Compound; Symmetry; System; Method; Remark; Result
TiRuAl2; F-43m; neutral ruthenium antisite on the aluminum site (next to 4 Al and 4 Ru), 32-site supercell; r²SCAN; doubtful: the moment doesn't fit the electron count, so bands are partly filled on this k-mesh; "total magnetic moment per cell 4.852 μ_B; maximum spin magnetic moment on a single atom 1.545 μ_B"
Mg6S5Se; C2/m; (010) surface, 16.6 Å film; GGA-PBEsol; -; surface energy γ 1.1 J/m²
ilmenite-type ZnTiO3; -; antimony-on-zinc substitution, substitution level 1/8; r²SCAN+D3(BJ)-ATM; -; "total magnetic moment per cell 1 μ_B; maximum spin magnetic moment on a single atom 0.120 μ_B"
BaRh2In (10-10) surface; R-3m; film 8.0 angstroms in thickness; LDA; -; surface energy γ 1.4 J/m²
InAlGa3Sb5; Cm; -; GGA-PBEsol; -; atomic volume 30 Å^3/atom
NbZn7Se8; Cm; two dopants in close proximity; GGA-PBEsol; doubtful; "total magnetic moment per cell 5.926 μ_B; maximum spin magnetic moment on a single atom 1.680 μ_B"
YMn3Ga4O12; Im-3; -; GGA-PBEsol; not the ground state; "highest zone-center phonon frequency of the computed cell 644.8 1/cm; maximum spin magnetic moment on a single atom 3.324 μ_B; Poisson's ratio from the Hill-averaged bulk and shear moduli 0.298; speed of sound (longitudinal, polycrystalline) 7.530 km s⁻¹; polycrystalline shear wave velocity 4.036 km s⁻¹; Debye temperature derived from elastic moduli 624.7 K"
Ga3BNAs3; P1; neutral gallium antisite on the arsenic site (next to 4 Ga), 32-site supercell; r²SCAN; -; "mean outward NN displacement Δr around the defect -0.001 angstrom; displacement d_max of the most displaced host atom 0.152 angstrom"